Calculated properties

O in a subsurface interstitial site of TiN(100), the most weakly bound atom of an adsorbed layer of 5.6 O atoms/nm² (4 per cell), with the others left on the surface, most stable site up to 2.15 Å deep by BEEF-vdW on rescaled rev-vdW-DF2 geometries (remark: the same calculation in rev-vdW-DF2 missed its lab check on pure metals; a host atom moved far off its site; reference state: metastable, as a structure with a displaced host atom lies lower) -> energy referenced to oxygen adsorbed on the surface 2.51 eV
amorphous In-Ga-Zn oxide (In:Ga:Zn = 5:1:6), O atom (bonded to 2 In and 2 Zn; 2.70 Å from the defect) at interstitial H (charge -1; as H on metal; nearest metals Zn at 1.7 Å, Zn at 1.9 Å, In at 2.3 Å, Zn at 2.5 Å and Zn at 3.1 Å) by r2SCAN (remark: not checked against measurements; a learned potential made the glass; usually not the lowest form at this charge; includes a lasting rearrangement of the glass; without the cell's charged background, about 0.2 eV higher per unit of positive charge; with the core hole its sign may differ) -> ΔE_B(O 1s, initial state) with respect to the pristine-film O average 0.01 eV, initial-state O 1s core-level binding energy shift relative to the same atom in the defect-free structure 0.17 eV
amorphous In-Ga-Zn oxide (In:Ga:Zn = 1:4:1), O atom (bonded to 2 In, 1 Ga and 1 Zn; 3.15 Å from the defect) at interstitial H (charge -1; as a hydroxyl; nearest metals Ga at 2.4 Å, Ga at 2.6 Å, Zn at 2.7 Å, Ga at 2.8 Å and In at 3.0 Å) by r2SCAN (remark: not checked against measurements; a learned potential made the glass; it may ionize in a larger cell; metals trap two of the electrons, and in HSE06 such forms are almost never as stable as charge +1; without the cell's charged background, about 0.2 eV higher per unit of positive charge; with the core hole its sign may differ) -> ΔE_B(O 1s, initial state) with respect to the pristine-film O average 0.37 eV, initial-state O 1s core-level binding energy shift relative to the same atom in the defect-free structure 0.01 eV
Si0.5Ge0.5(100)-(2×1), with one Cl on each dimer atom, I atom (in H2ISi; bonded to Si) of reacted SiH2I2 (split into ClH2ISi (with Cl from the slab, with no bond to the surface) and I (on Ge)), coverage 0.82 per nm² by HSE06 ΔSCF on r2SCAN+rVV10 geometries (remark: not checked against measurements; one random arrangement of the alloy; other products may be lower) -> I 3d5/2 binding energy shift relative to I bonded to Si in gas-phase SiH₂I₂ -0.92 eV
non-crystalline HfO₂ carrying 6.7 OH per nm² of surface, intact adsorbed SiH3(NMe2), coverage 0.84 per nm² by r2SCAN on r2SCAN+rVV10 geometries (remark: one small patch, and a learned potential made the glass) -> adsorption-induced vacuum level shift ΔE_vac (relative to the surface without adsorbate) -0.23 eV
amorphous GaZnO_x (Ga/Zn = 1/5), O atom (bonded to 1 Ga and 3 Zn; 3.30 Å from the defect) at an O vacancy (charge 0; the missing O was bonded to 4 Zn; nearest metals Zn at 1.6 Å, Zn at 1.7 Å, Zn at 1.7 Å, Zn at 2.0 Å and Zn at 3.1 Å) by r2SCAN (remark: not checked against measurements; a learned potential made the glass; with the core hole its sign may differ) -> ΔE_B(O 1s, initial state) with respect to the pristine-film O average 0.72 eV, initial-state O 1s core-level binding energy shift relative to the same atom in the defect-free structure -0.10 eV
rock-salt magnesium oxide, V(Mg)-Al(Mg), charge +1, spin 1, about C2v symmetry, nucleus: Mg with 6 O at 2.01 to 2.23 Å, 2.23 Å from the atom with the most spin, mean of 2 alike by DD-PBE0 on HSE06 geometries (remark: the isotropic part lacks core polarization) -> A_iso(²⁵Mg) 2.50 MHz, anisotropic ²⁵Mg hyperfine coupling constant b (A∥ = a + 2b) -0.48 MHz
cubic diamond (carbon), Sb(C) defect, charge 0, spin 1/2, about C3v symmetry, nucleus: C with 4 C at 1.52 to 1.57 Å, 2.58 Å from the atom with the most spin, mean of 3 alike by HSE06 (remark: the cell is far too small for this state) -> ¹³C hyperfine tensor eigenvalue with the smallest absolute value 37.0 MHz, A(¹³C) principal value (second largest in magnitude) 37.5 MHz, largest-magnitude principal component of the carbon-13 HFC tensor 37.7 MHz, core contribution to A_iso(¹³C) 1.25 MHz
1T-HfS2 [P-3m1], interstitial Ag, with the pure elements as reservoirs by r2SCAN+rVV10 with HSE06 band edges (remark: a lower state may be missing; not checked against measurements) -> formation energy ΔE_f with the Fermi level at the center of the bandgap 0.05 eV, q minimizing the formation energy E_f(q) at E_F = E_g/2 above the VBM 1 e
Be/Si co-doped zinc-blende GaN (4.17% Be and 4.17% Si, as fractions of cation sites), stress-free, one quasi-random Ga44Be2Si2N48 cell by r2SCAN (remark: not checked against measurements) -> energy relative to the wurtzite phase 17.7 meV per formula unit
β-gallium oxide, Hᵢ-Fe(Ga), in its lowest form at each charge by DD-r2SCAN (remark: the pair may not be bound; the supercell may bias an open shell's anisotropy; not checked against measurements) -> dE_f/dε_∥ ((001) biaxial strain, tension positive, charge state +2, E_F = E_VBM) -1 meV/%, strain sensitivity of the charged-state formation energy at the VBM, q = +2, uniaxial tensile stress along [100], signed per unit tensile strain -30 meV/%
cubic yttrium oxide, Ge(Y) defect, on the Y site with 6 O neighbours at a mean 2.28 Å, net spin 1 μB at charge 0 and 0 μB at charge -1 by r2SCAN (remark: one charge is never the lowest (negative U); one vibration describes it poorly; the host also self-traps holes; such barriers missed their lab check, and real ones can be far lower) -> classical barrier to hole trapping by the defect in charge state -1, from configuration-coordinate curves 0.75 eV, E_b (Marcus), hole capture, q = -1 0.19 eV
antiparallel heterostructure with CdI₂-type ZnCl₂ as the upper layer and HfS₂ as the lower layer, AbC AcB stacked, sites lettered from the bottom, anions in capitals, strained to a common lattice by optB86b-vdW (remark: not checked against measurements) -> valence-band maximum (VBM) vs. vacuum above the slab -6.332 eV, conduction-band minimum (CBM) measured from the upper-surface vacuum level -5.250 eV
hydroxylated α-Al2O3(0001), with 15.3 bridging OH per nm², O atom (in a molecule with no bond to the surface; bonded to C; accepting 2 H bonds from O) of intact adsorbed benzaldehyde, coverage 0.73 per nm² by r2SCAN on r2SCAN+rVV10 geometries -> Q_Bader of O (ground state) -1.18 e
H₂O* → OH* + H* on Ru(10-15) precovered with 0.6 cymene nm⁻², 1.69 nm² cell, cymene: p-cymene by harmonic transition-state theory on optB88-vdW//rev-vdW-DF2 (remark: the same calculation in rev-vdW-DF2 missed its lab check on clean surfaces' barriers; the search may have missed a lower arrangement of the layer; any barrier to entering the layer is left out) -> common logarithm of the reaction probability per surface collision from the gas phase at 300 °C, layer blocking not included -0.3
silicon [Fd-3m], Ag interstitial at the perfect 60° dislocation, Burgers vector 1/2⟨110⟩, line along ⟨110⟩, glide plane (111), core structure: glide set, with a 5/7 ring and its core atoms paired along the line, one defect per 15.4 Å of line by HSE06 on r2SCAN geometries (remark: the same calculation in r2SCAN missed its lab check) -> segregation energy to the dislocation for charge state +1, sign chosen so that positive means attraction 1.43 eV
4H-silicon carbide, vanadium substitutional on silicon complexed with a boron substitutional on carbon, 4H polytype, charge -1, spin 1/2, on the quasi-cubic site of C and the quasi-cubic site of Si, about Cs symmetry, nucleus: Si with 3 C at 1.90 to 1.92 Å and 1 B at 1.92 Å, 3.21 Å from the atom with the most spin, mean of 2 alike by HSE06 (remark: a mean over unlike nuclei or directions; sensitive to the k-mesh; the isotropic part lacks core polarization) -> isotropic HFCC of ²⁹Si -33.1 MHz, ²⁹Si dipolar hyperfine coupling T (A∥ = a_iso + 2T) -1.63 MHz
disilicon dinitride oxide [Cmc2₁], Sᵢ migration, path: the lowest for long-range travel along one line, charge -2 by r2SCAN (remark: not checked against measurements) -> migration energy 0.98 eV, ΔV_m (> 0 if the migration barrier rises under compression) 0.6 Å³, dE_m/dε for in-plane biaxial strain, (001) plane (ε > 0 in tension) -37 meV/%, slope of the hopping barrier versus tensile strain for uniaxial loading along [100] -5 meV/%
gaseous InF3(PMe3), name: trifluoro(trimethylphosphine)indium by G0W0@ωB97X-D3(BJ)//ωB97X-D3(BJ) -> binding energy of occupied level 1, counted from the highest, with levels of like energy grouped 10.9 eV
complexation of aqueous Mo(OH)₄(H₂O)₂ by H₄SiO₄ to form Mo(H₃SiO₄)(OH)₃(H₂O) plus 2 H₂O, ligand, in any protonation state: silicate by r2SCAN-D4/SMD//B3LYP-D4 with 12 explicit outer waters (remark: not checked against measurements, and ωB97M-V/SMD's mean absolute error on binding constants is 2.5 log units) -> logarithmic equilibrium constant log K at 25 °C -1.0
(0001)-oriented wurtzite Al₀.₆₇Sc₀.₃₃N between short-circuited silicon-terminated CoSi₂(111) electrodes, 8 cation planes thick, ordered alloy with zigzag chains of the rarer cation, fluorite-type CoSi2 strained to fit the film, abrupt single-domain model, polarized from bottom to top, with one N vacancy in the outermost layer at the bottom interface, one per 83 Å², neutral cell by PBEsol with a finer k-mesh on r2SCAN+rVV10 geometries (remark: not checked against measurements; an electrode reconstructed) -> VFE (uncorrected, relative to N₂ at 0 K) 2.52 eV
IrSi growth on Si-terminated IrSi(011) (unit cell with b < a < c) by thermal ALD with IrH(PF₃)₄ dosed first and SiH₃CH₃ second, doses: 10 Pa for 2 s then 100 Pa for 10 s, with 5 s purges by a mean-field microkinetic model on rev-vdW-DF2 (worse than guessing on published processes) (remark: this model missed its lab check; growth from the precursor alone may be false; no growth of IrSi, with solid C favoured; that may be false, as this functional puts deposition too far uphill; not yet steady) -> net growth per cycle (GPC) of Ir at 400 °C 0.014 atoms/nm², net growth per cycle (GPC) of Si at 400 °C 0.023 atoms/nm²
SiO₂(101) (α-cristobalite, 4.9 single silanols/nm²), reaction O-SnMe(NMe2)2* + NH3 → O-SnMe(NH2)(NMe2)* + HNMe2 (co-reactant's ligand exchange; following O-H* + SnMe(NMe2)3 → O-SnMe(NMe2)2* + HNMe2; the grafted Sn is bonded to one O of the surface), 1.63 nm² cell by r2SCAN+rVV10 -> slab HOMO energy vs. vacuum after reaction (any gas-phase product removed) -6.08 eV, vacuum-aligned lowest empty level of the slab after reaction and purge of any gaseous product -1.40 eV, change in outward dipole moment per cell from the pre-reaction to the post-reaction surface (any gaseous product removed) 0.07 e Å
Ti₂AlN [P6₃/mmc], carbon trapped by the aluminum vacancy, C next to 3 Ti and 2 Al by r2SCAN (remark: not checked against measurements; the lowest interstitial has a host atom off its site, which may take a high barrier to reach; in the undisturbed crystal it would dissolve less, bind to vacancies more strongly and perhaps move faster; a site further from the vacancy may bind it more) -> binding energy E_b between the vacancy and the C interstitial (zero-point vibrations omitted, positive if binding is favourable) -0.11 eV, interstitial C–vacancy binding energy including zero-point energy (positive = attractive) -0.07 eV